Relaxed structures from a DFT study of B on Al's site next to C on N's site in AlN (P63mc)

They can include metastable forms, forms that only their symmetry keeps from distorting, and reference structures, such as a clean host or a free molecule. Many lattices were held, and may come from another functional. Learned potentials proposed many of the starting structures, and made any amorphous part.

A supercell with the defect (35 Al, 1 B, 1 C and 35 N atoms, charge -1), relaxed in r2SCAN:
72
Lattice="-7.7678 -2.6908 -4.9789 7.7678 2.6908 -4.9789 4.6607 -8.0725 4.9789" pbc="T T T"
N -1.547 -0.905 -8.053
N 1.579 -0.897 -8.04
Al 0.017 -1.788 -7.457
N -1.556 -4.48 -5.64
N 1.579 -4.467 -5.558
N 4.644 -4.528 -5.566
N -3.103 -1.798 -5.607
N 0.025 -1.779 -5.557
N 3.224 -1.698 -5.497
N 4.632 0.741 -5.496
Al 1.561 -6.276 -4.972
Al 4.646 -6.304 -4.972
Al -3.097 -3.591 -5.009
Al -0.005 -3.59 -4.999
Al 3.15 -3.545 -4.975
Al -1.555 -0.907 -4.974
Al 1.594 -0.879 -4.967
Al 6.197 1.723 -4.974
B 4.679 -0.91 -4.933
N 4.628 -0.879 -3.24
N -4.652 -6.255 -3.064
N -1.556 -6.271 -3.099
N 1.553 -6.277 -3.071
N 4.653 -6.294 -3.069
N 7.787 -6.291 -3.065
N -3.112 -3.585 -3.138
N -0.008 -3.592 -3.098
N 3.108 -3.59 -3.077
N 6.209 -3.63 -3.051
N -1.571 -0.914 -3.063
N 1.541 -0.888 -3.075
N 7.797 -0.876 -3.054
Al 6.199 -1.787 -2.616
Al -3.101 -7.169 -2.482
Al -0.015 -7.164 -2.485
Al 3.098 -7.187 -2.481
Al 6.22 -7.175 -2.483
Al 1.542 -4.475 -2.489
Al 4.653 -4.496 -2.478
Al 7.77 -4.494 -2.48
Al -0.002 -1.805 -2.482
Al 3.115 -1.781 -2.542
Al 9.331 -1.78 -2.479
Al 4.653 0.881 -2.54
Al -4.611 -4.458 -2.439
Al -1.589 -4.465 -2.431
Al -3.108 -1.851 -2.44
N -1.548 -9.865 -0.575
N -0.015 -7.168 -0.582
N 3.094 -7.178 -0.577
N 6.202 -7.163 -0.585
N 1.541 -4.471 -0.584
N 4.647 -4.487 -0.578
N 7.783 -4.504 -0.58
N 10.856 -4.53 -0.579
N 0.025 -1.77 -0.585
N 3.118 -1.787 -0.63
C -1.755 -4.375 -0.481
Al 0.01 -8.966 0.002
Al 1.534 -6.264 0.004
Al 4.65 -6.278 0.011
Al 7.775 -6.315 0.013
Al -1.597 -6.247 0.012
Al -0.054 -3.575 0.011
Al 3.098 -3.57 0.002
Al 6.216 -3.578 -0.022
Al 1.574 -0.898 0.006
N 1.553 -6.272 1.909
N 4.65 -6.283 1.912
N 7.754 -6.27 1.908
Al 3.096 -7.189 2.499
Al 6.209 -7.174 2.503

A supercell with the defect (35 Al, 1 B, 1 C and 35 N atoms, charge -1), relaxed in HSE06:
72
Lattice="-7.7678 -2.6908 -4.9789 7.7678 2.6908 -4.9789 4.6607 -8.0725 4.9789" pbc="T T T"
N -1.547 -0.906 -8.053
N 1.581 -0.898 -8.039
Al 0.018 -1.789 -7.457
N -1.556 -4.479 -5.643
N 1.581 -4.465 -5.558
N 4.644 -4.529 -5.566
N -3.103 -1.799 -5.608
N 0.026 -1.778 -5.557
N 3.233 -1.689 -5.491
N 4.63 0.728 -5.491
Al 1.562 -6.275 -4.972
Al 4.646 -6.305 -4.972
Al -3.096 -3.591 -5.01
Al -0.005 -3.59 -5
Al 3.153 -3.542 -4.975
Al -1.555 -0.908 -4.974
Al 1.595 -0.877 -4.967
Al 6.196 1.718 -4.973
B 4.666 -0.902 -4.933
N 4.626 -0.878 -3.251
N -4.651 -6.254 -3.062
N -1.555 -6.271 -3.1
N 1.553 -6.277 -3.07
N 4.653 -6.294 -3.069
N 7.788 -6.292 -3.063
N -3.111 -3.585 -3.14
N -0.008 -3.592 -3.099
N 3.109 -3.589 -3.077
N 6.209 -3.63 -3.05
N -1.572 -0.916 -3.061
N 1.541 -0.888 -3.074
N 7.797 -0.876 -3.054
Al 6.197 -1.786 -2.622
Al -3.101 -7.169 -2.483
Al -0.015 -7.163 -2.486
Al 3.098 -7.188 -2.481
Al 6.22 -7.175 -2.483
Al 1.542 -4.475 -2.489
Al 4.653 -4.496 -2.478
Al 7.771 -4.494 -2.48
Al -0.002 -1.806 -2.482
Al 3.116 -1.78 -2.544
Al 9.331 -1.779 -2.479
Al 4.652 0.88 -2.542
Al -4.609 -4.456 -2.437
Al -1.589 -4.466 -2.43
Al -3.108 -1.854 -2.438
N -1.547 -9.865 -0.574
N -0.015 -7.168 -0.582
N 3.094 -7.178 -0.576
N 6.201 -7.163 -0.585
N 1.541 -4.471 -0.584
N 4.647 -4.487 -0.578
N 7.785 -4.505 -0.58
N 10.855 -4.533 -0.578
N 0.026 -1.77 -0.585
N 3.119 -1.786 -0.631
C -1.761 -4.372 -0.479
Al 0.011 -8.966 0.002
Al 1.534 -6.263 0.004
Al 4.649 -6.278 0.012
Al 7.774 -6.317 0.013
Al -1.598 -6.246 0.011
Al -0.056 -3.575 0.009
Al 3.098 -3.569 0.002
Al 6.216 -3.577 -0.024
Al 1.575 -0.898 0.006
N 1.553 -6.271 1.909
N 4.65 -6.284 1.913
N 7.754 -6.27 1.909
Al 3.096 -7.19 2.499
Al 6.209 -7.174 2.504

A supercell with the defect (35 Al, 1 B, 1 C and 35 N atoms, charge -1), relaxed in PBEsol:
72
Lattice="-7.7678 -2.6908 -4.9789 7.7678 2.6908 -4.9789 4.6607 -8.0725 4.9789" pbc="T T T"
N -1.547 -0.907 -8.052
N 1.583 -0.899 -8.038
Al 0.018 -1.788 -7.457
N -1.556 -4.479 -5.651
N 1.583 -4.463 -5.557
N 4.644 -4.53 -5.566
N -3.102 -1.799 -5.608
N 0.027 -1.778 -5.556
N 3.241 -1.683 -5.488
N 4.627 0.719 -5.487
Al 1.563 -6.274 -4.972
Al 4.645 -6.308 -4.972
Al -3.094 -3.592 -5.011
Al -0.006 -3.591 -5.003
Al 3.154 -3.539 -4.976
Al -1.555 -0.908 -4.973
Al 1.595 -0.877 -4.968
Al 6.194 1.715 -4.974
B 4.66 -0.899 -4.934
N 4.623 -0.877 -3.257
N -4.651 -6.252 -3.062
N -1.555 -6.268 -3.101
N 1.554 -6.277 -3.069
N 4.653 -6.295 -3.068
N 7.791 -6.292 -3.062
N -3.109 -3.586 -3.14
N -0.01 -3.594 -3.099
N 3.108 -3.589 -3.077
N 6.209 -3.632 -3.051
N -1.573 -0.917 -3.06
N 1.539 -0.888 -3.074
N 7.798 -0.876 -3.055
Al 6.195 -1.785 -2.63
Al -3.1 -7.168 -2.484
Al -0.015 -7.162 -2.486
Al 3.098 -7.189 -2.481
Al 6.22 -7.174 -2.484
Al 1.542 -4.474 -2.49
Al 4.652 -4.497 -2.478
Al 7.771 -4.494 -2.481
Al -0.003 -1.807 -2.483
Al 3.116 -1.779 -2.544
Al 9.332 -1.779 -2.479
Al 4.651 0.879 -2.541
Al -4.608 -4.456 -2.435
Al -1.588 -4.467 -2.425
Al -3.108 -1.855 -2.436
N -1.547 -9.865 -0.572
N -0.016 -7.167 -0.581
N 3.093 -7.179 -0.575
N 6.201 -7.161 -0.585
N 1.541 -4.469 -0.584
N 4.646 -4.487 -0.577
N 7.786 -4.504 -0.579
N 10.854 -4.537 -0.578
N 0.027 -1.771 -0.585
N 3.12 -1.786 -0.632
C -1.766 -4.369 -0.473
Al 0.013 -8.966 0.003
Al 1.534 -6.263 0.004
Al 4.649 -6.277 0.013
Al 7.775 -6.315 0.013
Al -1.597 -6.246 0.01
Al -0.056 -3.577 0.008
Al 3.098 -3.568 0.003
Al 6.217 -3.576 -0.026
Al 1.576 -0.899 0.007
N 1.554 -6.27 1.91
N 4.649 -6.283 1.914
N 7.753 -6.268 1.91
Al 3.096 -7.191 2.499
Al 6.208 -7.174 2.505

A supercell with the defect (35 Al, 1 B, 1 C and 35 N atoms, charge -1), relaxed in RPBE:
72
Lattice="-7.7678 -2.6908 -4.9789 7.7678 2.6908 -4.9789 4.6607 -8.0725 4.9789" pbc="T T T"
N -1.547 -0.906 -8.052
N 1.582 -0.899 -8.038
Al 0.018 -1.788 -7.458
N -1.556 -4.479 -5.65
N 1.582 -4.464 -5.557
N 4.644 -4.529 -5.566
N -3.102 -1.798 -5.608
N 0.027 -1.778 -5.556
N 3.238 -1.686 -5.49
N 4.628 0.723 -5.489
Al 1.563 -6.274 -4.972
Al 4.645 -6.307 -4.972
Al -3.094 -3.592 -5.011
Al -0.007 -3.591 -5.002
Al 3.153 -3.54 -4.977
Al -1.555 -0.908 -4.974
Al 1.595 -0.878 -4.968
Al 6.194 1.716 -4.975
B 4.665 -0.902 -4.935
N 4.624 -0.877 -3.252
N -4.651 -6.253 -3.062
N -1.555 -6.268 -3.101
N 1.554 -6.277 -3.069
N 4.653 -6.295 -3.068
N 7.791 -6.292 -3.062
N -3.109 -3.586 -3.14
N -0.011 -3.594 -3.099
N 3.108 -3.59 -3.077
N 6.209 -3.632 -3.051
N -1.573 -0.916 -3.06
N 1.539 -0.888 -3.074
N 7.798 -0.876 -3.055
Al 6.195 -1.785 -2.628
Al -3.1 -7.168 -2.484
Al -0.015 -7.162 -2.486
Al 3.098 -7.188 -2.481
Al 6.22 -7.174 -2.484
Al 1.541 -4.474 -2.49
Al 4.652 -4.497 -2.478
Al 7.771 -4.494 -2.481
Al -0.003 -1.807 -2.483
Al 3.115 -1.78 -2.543
Al 9.332 -1.779 -2.479
Al 4.652 0.879 -2.541
Al -4.608 -4.457 -2.435
Al -1.588 -4.467 -2.424
Al -3.107 -1.855 -2.436
N -1.547 -9.865 -0.572
N -0.017 -7.166 -0.581
N 3.093 -7.179 -0.575
N 6.201 -7.162 -0.585
N 1.54 -4.47 -0.584
N 4.646 -4.487 -0.576
N 7.786 -4.504 -0.579
N 10.854 -4.536 -0.578
N 0.026 -1.771 -0.585
N 3.12 -1.786 -0.632
C -1.764 -4.371 -0.475
Al 0.012 -8.966 0.003
Al 1.534 -6.263 0.004
Al 4.649 -6.277 0.012
Al 7.775 -6.315 0.013
Al -1.597 -6.244 0.009
Al -0.058 -3.579 0.006
Al 3.097 -3.568 0.003
Al 6.217 -3.575 -0.026
Al 1.576 -0.899 0.007
N 1.554 -6.27 1.91
N 4.649 -6.283 1.914
N 7.754 -6.268 1.91
Al 3.096 -7.19 2.499
Al 6.208 -7.174 2.505
